Simulation summary

Compound	Space group	Case	Theory	Result	lab value
BaPdAg	P63/mmc	-	r2SCAN	ρ_calc 7.01 g/cm^3; formation energy with respect to competing phases 59 meV per atom; cohesive energy per atom 3.41 eV atom⁻¹; total DOS at the Fermi energy 0.34 per eV per atom	-
NaZnP	P4/nmm, no. 129	-	r2SCAN+rVV10	ρ_calc 3.62 g/cm^3; formation energy with respect to competing phases 12 meV per atom; cohesive energy per atom 2.65 eV atom⁻¹	-
NaHf₄Sn₂Si	I4/mcm, no. 140	no spin	r2SCAN	ρ_calc 10.08 g/cm^3; cohesive energy per atom 5.15 eV atom⁻¹; total DOS at the Fermi energy 0.642 per eV per atom	-
B2 PdBe	Pm-3m	-	r2SCAN	ρ_calc 8.62 g/cm^3; formation energy with respect to competing phases -42 meV per atom; cohesive energy per atom 4.53 eV atom⁻¹; total DOS at the Fermi energy 0.46 per eV per atom	density 8.54 g/cm³ (X-ray density)
YIr3B2	C2/m	-	r2SCAN	ρ_calc 13.62 g/cm^3; cohesive energy per atom 6.85 eV atom⁻¹; total DOS at the Fermi energy 0.411 per eV per atom	-
K₂VO₂(PO₄)	P2₁/m, no. 11	-	r2SCAN	ρ_calc 2.86 g/cm^3; formation energy with respect to competing phases 11 meV per atom; cohesive energy per atom 5.18 eV atom⁻¹	-
Ba2NiSi	Cmcm	-	r2SCAN	ρ_calc 5.43 g/cm^3; cohesive energy per atom 3.61 eV atom⁻¹; total DOS at the Fermi energy 0.29 per eV per atom	-
NaNi₂MnO₆	C2, no. 5	-	r2SCAN	ρ_calc 4.17 g/cm^3; formation energy with respect to competing phases 3 meV per atom; cohesive energy per atom 4.55 eV atom⁻¹	-
PtAu	R3̄m, no. 166	-	r2SCAN+rVV10	ρ_calc 20.25 g/cm^3; formation energy with respect to competing phases 23 meV per atom; cohesive energy per atom 4.94 eV atom⁻¹; total DOS at the Fermi energy 0.47 per eV per atom	-
CsIr2P2	I4/mmm	-	r2SCAN+rVV10	ρ_calc 8.73 g/cm^3; formation energy with respect to competing phases -116 meV per atom; cohesive energy per atom 5.36 eV atom⁻¹; total DOS at the Fermi energy 0.22 per eV per atom	-
Zr₂Mo₃Re	R3̄m, no. 166	-	PBE	ρ_calc 10.00 g/cm^3; cohesive energy per atom 6.73 eV atom⁻¹; total DOS at the Fermi energy 0.58 per eV per atom	-
Hf2N2Po	P63/mmc	-	r2SCAN+rVV10	ρ_calc 11.73 g/cm^3; formation energy with respect to competing phases 74 meV per atom; cohesive energy per atom 6.62 eV atom⁻¹; total DOS at the Fermi energy 0.15 per eV per atom	-
BaAcGaO4	I4mm	-	r2SCAN	ρ_calc 8.02 g/cm^3; formation energy with respect to competing phases 30 meV per atom; cohesive energy per atom 5.74 eV atom⁻¹	-
Na₃IrCl₆	P3̄1c, no. 163	-	r2SCAN	ρ_calc 3.26 g/cm^3; formation energy with respect to competing phases 11 meV per atom; cohesive energy per atom 3.35 eV atom⁻¹	-
KPtSb	P63/mmc	-	r2SCAN+rVV10	ρ_calc 6.68 g/cm^3; formation energy with respect to competing phases 135 meV per atom; cohesive energy per atom 3.69 eV atom⁻¹; total DOS at the Fermi energy 0.74 per eV per atom	-
Pm₂SnI₂	R3̄m, no. 166	-	r2SCAN+rVV10	ρ_calc 5.92 g/cm^3; formation energy with respect to competing phases -45 meV per atom	-
Ca(OH)I	Pnma	-	r2SCAN+rVV10	ρ_calc 3.47 g/cm^3; formation energy with respect to competing phases 19 meV per atom; cohesive energy per atom 4.23 eV atom⁻¹	-
K₄SiO₄	P4̄2₁c, no. 114	-	r2SCAN	ρ_calc 2.67 g/cm^3; cohesive energy per atom 4.32 eV atom⁻¹	-
PbZn₂SnO₆	R3̄, no. 148	-	r2SCAN+rVV10	ρ_calc 7.84 g/cm^3; cohesive energy per atom 4.22 eV atom⁻¹	-
Sr2PCl	I41/amd	-	r2SCAN+rVV10	ρ_calc 3.44 g/cm^3; cohesive energy per atom 4.18 eV atom⁻¹	-
KNaSiH₆	F4̄3m, no. 216	-	r2SCAN	ρ_calc 1.54 g/cm^3; formation energy with respect to competing phases 15 meV per atom; cohesive energy per atom 2.47 eV atom⁻¹	-
TlVO₂(TeO₃)	Pna2₁, no. 33	-	r2SCAN	ρ_calc 6.18 g/cm^3; formation energy with respect to competing phases -11 meV per atom; cohesive energy per atom 4.63 eV atom⁻¹	density 6.103 g/cm³ (single crystal, calculated from X-ray cell, X-ray diffraction)
Na₂EuYb₂	P3̄m1, no. 164	-	r2SCAN+rVV10	ρ_calc 4.86 g/cm^3; formation energy with respect to competing phases 86 meV per atom; cohesive energy per atom 1.76 eV atom⁻¹; total DOS at the Fermi energy 1.05 per eV per atom	-
KSrBi2O6	Pmc21	-	PBEsol	ρ_calc 7.09 g/cm^3; total DOS at the Fermi energy 0.11 per eV per atom	-